DFT results

Compound  Symmetry  System  Theory  Result
O$_{15}$Pb$_5$Ti$_2$Zr$_3$  Cm  -  PBEsol  lattice constant a 17.23 Å; lattice constant b 5.741 Å; lattice constant c 7.149 Å; density 8.027 g/cm³; mean distance to the nearest neighbour 2.053 Å; β of the conventional cell 105.8 °
CuInP$_4$Sn$_2$  I$\bar{4}$  +2.4% uniaxial strain along [001], other dimensions held  PBEsol  mean distance to the nearest neighbour 2.392 Å; shortest distance from P to its first shell of neighbours 2.293 Å; longest distance from P to its first shell of neighbours 2.565 Å
Cu$_2$Mo$_2$NiRu$_3$  C222  -  PBEsol  density 10.85 g/cm³; mean distance to the nearest neighbour 2.583 Å; lattice constant a 5.207 Å; lattice constant b 7.719 Å; lattice constant c 5.185 Å; mean distance from the Mo site to its 12 nearest neighbours 2.642 Å
Ga$_2$GeIn$_2$Te$_5$  R3m  -  PET-OMat-S (machine-learned potential)  shear modulus (Hill average) 15.72 GPa; Young's modulus (Hill average) 41.66 GPa; elastic constant C11 65.14 GPa; elastic constant C12 29.32 GPa; elastic constant C13 26.98 GPa; elastic constant C33 59.84 GPa
C$_3$Ge$_3$HfSi$_5$  Pm  -  PET-OMat-S (machine-learned potential)  formation energy 0.2 eV per atom
CHf$_2$N$_3$Nb$_2$  Pm  -  r²SCAN  shortest distance from N to its first shell of neighbours 2.207 Å; longest distance from N to its first shell of neighbours 2.430 Å
HfS$_2$Se$_2$Sn  P3m1  +2% biaxial strain in the (0001) plane  rev-vdW-DF2  strain normal to the (0001) plane -1.272 %
Ge$_2$O$_6$Zr  Immm  -  PBE  formation energy -1.7 eV per atom
Hg7S4Se3  R3m  -  PET-OMAD-S+D3(BJ) (machine-learned potential)  volume 26 Å³ per atom
HfMgO$_6$SrTi  Pmmm  -  MACE-MPA-0 (machine-learned potential)  formation energy -3.0 eV per atom
BrCl$_2$ISr$_2$  R3m  +3.6% biaxial strain in the (0001) plane  PBEsol  volume 34 Å³ per atom
L12 AgAu3  Pm-3m  +1.5% biaxial strain in the (001) plane  r²SCAN  volume 18 Å³ per atom